First-principles data

Mo2MnSi (space group Fm-3m) was studied in MACE-MPA-0 (machine-learned potential) (remark: not the ground state), where its ΔH_f equals -0.1 eV per atom.
Co2Ag3Cu11 (space group P3m1) (-2.4% uniaxial strain parallel to [0001]) was studied in EAM (force field), where its E_strain equals 3.960 meV per atom and its uniaxial normal stress (compression negative) equals -4.032 GPa.
AlBNAs (space group P-6m2) ((0001) in-plane biaxial strain of +1%) was studied in PBE+D3(BJ), where its harmonic mean of the directional hole effective masses equals 1.012 m_0, its E_strain equals 4.928 meV per atom and its average of the two in-plane principal stresses (tension taken as positive) equals 5.148 GPa.
TaPO5 (space group C2/c) (-1.2% biaxial strain in the (100) plane) was studied in HSE06@PBE, where its calculated E_g^dir equals 5.615 eV.
3R-silver indium oxide was studied in PBEsol+D3(BJ) (remark: doubtful: it includes the strain energy of another functional's geometry), where its ΔH_f equals -1.1 eV per atom.
Within GLLB-SC, příbramite (copper antimony diselenide) (space group Pnma) ((001) in-plane biaxial strain of +3%) is found to have a harmonic mean of the directional hole effective masses of 2.178 m_0.
Within SevenNet-0 (machine-learned potential), LiCo6In3Sb3 (space group P-6m2) (remark: without LO-TO splitting) is found to have a highest phonon wavenumber at q = 0 (without LO–TO splitting) of 368 1/cm.
Within PET-OMAD-S (machine-learned potential), Tl5Cl4I (space group P4/mmm) is found to have a ΔH_f of -0.8 eV per atom.
Within PBE, CoCu3 (space group C2/m) is found to have a net magnetization of 0.4 μ_B/atom.
ZrOs2 (space group P63/mmc) (at 4.5 GPa) was studied in r2SCAN, where its density of states N(E) averaged over approximately E_F ± 0.4 eV equals 0.835 states/eV per atom.
Within PBEsol, BeGeP2 (space group I-42d) is found to have a lowest zone-centre optic mode frequency (negative when imaginary) of 131.1 1/cm.
Hf2ZrSSe5 (space group P3m1) was studied in MACE-MPA-0+D3(BJ) (machine-learned potential), where its Hill-averaged shear modulus G_H equals 23.91 GPa, its E_VRH equals 57.43 GPa, its stiffness matrix element C11 equals 116.9 GPa, its stiffness matrix element C12 equals 17.30 GPa, its stiffness matrix element C13 equals 6.49 GPa and its stiffness matrix element C33 equals 37.64 GPa.